First-principles data

Calculations on KU2O6 (P4mm) with r²SCAN+U yield an energy above competing phases of 35 meV/atom.
Calculations on NbNi3P3 (No. 38) with r²SCAN+rVV10 yield an energy above competing phases of 41 meV/atom.
With r²SCAN, we obtain for Y2TaO5 (No. 12) an energy above competing phases of 81 meV/atom and a cohesive energy of 7.32 eV/atom.
Calculations on La4SbO4I (C2/m) with r²SCAN+D4 yield an energy above competing phases of 10 meV/atom.
With r²SCAN+U, we obtain for Mg3NiFe2Sc2Mo4O16 (No. 10) an energy above competing phases of 27 meV/atom.
Calculations on Rh4O3 (R32) with r²SCAN yield an energy above competing phases of 73 meV/atom and a states at Fermi level of 0.40 per eV per atom.
Calculations on La2FeS4 (No. 14) with r²SCAN+rVV10 yield an energy above competing phases of 62 meV/atom.
Calculations on LiMg8Mn2ScV3O15 (No. 8) with r²SCAN+U yield an energy above competing phases of 39 meV/atom.
Calculations on Ni2FeRuO6 (No. 146) with r²SCAN+U yield an energy above competing phases of 19 meV/atom.
Calculations on Ca5Zr3Ge6SiTeO28 (No. 6) with r²SCAN yield an energy above competing phases of 29 meV/atom.
With r²SCAN+rVV10, we obtain for SiTeO5 (P21) an energy above competing phases of 8 meV/atom.
Calculations on Ni7B (No. 63) with r²SCAN yield an energy above competing phases of 84 meV/atom, a cohesive energy of 4.88 eV/atom and a states at Fermi level of 1.07 per eV per atom.
With r²SCAN, we obtain for tantalum mononitride (No. 174) an energy above competing phases of 29 meV/atom.
Calculations on Na2OsF7 (Fd-3m) with r²SCAN yield an energy above competing phases of 28 meV/atom.
Calculations on YMo4N5 (No. 51) with r²SCAN yield an energy above competing phases of 4 meV/atom.
Calculations on Pb2PoS (R-3m) with r²SCAN+rVV10 yield an energy above competing phases of 75 meV/atom.